Calculated properties

Calculations on SrCF (#12) with PET-MAD-S 1.6 (machine-learned potential) yield a ΔHf of -2.23 eV atom⁻¹.
Calculations on the Sc-Fe-Ir compound Sc4FeIr (#123) with DFT (LDA) yield a density of states within about 0.2 eV of the Fermi energy of 0.710 states/eV per atom.
Calculations on lead beryllium zinc selenide (PbBeZnSe3) (#156) with hybrid DFT (HSE06) yield a theoretical energy gap of 0.87 eV.
With DFT (PBEsol), we obtain for IrNiCu2 (C2/m) (+1% biaxial strain in the (100) plane) a cell volume per atom of 12.0 Å³ per atom.
With DFT (PBEsol), we obtain for 2H-ZnSe (-1.5% uniaxial strain along [11-20]) an electron band mass of 0.10 m_e. In the lab, unstrained ZnSe (F-43m) shows an electron mass of 0.16 m_e (zone-centre band edge, estimated for 0 K).
Calculations on the V-Cr-Mo-Mn compound V2CrMo3Mn6 (#107) with MGGAC yield a density of states within about 0.4 eV of the Fermi energy of 0.916 states/eV per atom.
Calculations on Au2GeO3 (#11) with GAM yield a theoretical energy gap of 0.00 eV.
With hybrid DFT (HSE06), we obtain for strontium tantalum titanium oxide (Sr3Ta2TiO9) (#164) a lowest optical phonon frequency at Γ (imaginary shown as negative) of 92.13 cm-1.
With DFT (r2SCAN), we obtain for the Hf-Ir-Pd-In compound Hf3IrPdIn3 (#174) a cell volume per atom of 19.9 Å³ per atom.
With DFT (PBEsol), we obtain for Li4SnS4 (I-42m) an electron band mass of 0.49 m_e.
Calculations on CaSrSTe (R3m) with r2SCAN+rVV10 yield a cell volume per atom of 29.4 Å³ per atom.
With hybrid DFT (HSE06), we obtain for the Pt-Ag-Ir compound PtAgIr6 (#123) a cell volume per atom of 14.5 Å³ per atom.
Calculations on Al5GaN5As (P1) with PET-OMAD-S+D3(BJ) (machine-learned potential) yield a bulk modulus of 166 GPa.
Calculations on Sr3Fe3Si2NbO14 (P321) (spins parallel) with PBEsol+U yield a total magnetic moment per atom of 0.65 μB per atom.
Calculations on Al8N2P4SbAs (Amm2) (-2.25% uniaxial strain along [001]) with DFT (LDA) yield a theoretical energy gap of 0.00 eV.
Calculations on magnesium nickel oxide (MgNi2O3) (#15) with DFT (PBEsol) (remark: not the ground state) yield a ΔHf of -1.32 eV atom⁻¹.
Calculations on the Ir-Cu-Al compound IrCu2Al3 (#164) with MVS yield a theoretical energy gap of 0.00 eV.
With DFT (r2SCAN), we obtain for Ba2LaNbO6 (C2/m) (+4.5% shear strain between [010] and [100]) an E_strain of 3.402 meV per atom and a shear stress of 1.709 GPa.
Calculations on copper silver selenide (Cu5AgSe) (#123) with DFT (PBEsol) yield a density of states within about 0.2 eV of the Fermi energy of 0.389 states/eV per atom, a GH of 29.01 GPa, a VRH Young's modulus of 80.67 GPa, a C11 of 142.3 GPa, a C12 of 112.9 GPa and a C13 of 107.7 GPa.
With SG4, we obtain for InAlPSb (#11) (-2% biaxial strain in the (001) plane) a density of states within about 0.2 eV of the Fermi energy of 0.331 states/eV per atom.
With DFT (r2SCAN), we obtain for Pb4Cd2Te5Se (#12) (-1% biaxial strain in the (001) plane) a cell volume per atom of 31.5 Å³ per atom.
Calculations on LaSH (#187) (at 3 GPa) with hybrid DFT (HSE06) yield a theoretical energy gap of 2.84 eV.
With DFT (PBEsol), we obtain for hafnium tungsten oxide (HfWO5) (#12) (+1% uniaxial strain along [001], other dimensions held) a mh* (harmonic average over directions) of 2.206 m_e, an E_strain of 1.314 meV per atom and a uniaxial tensile stress (negative in compression) of 3.384 GPa.
With DFT (r2SCAN), we obtain for MgY2Ag (I-4m2) a ρ_calc of 4.984 g/cm³, an average nearest-neighbor distance of 3.075 Å, a unit cell dimension a of 7.600 Å and a lattice parameter c of 14.30 Å.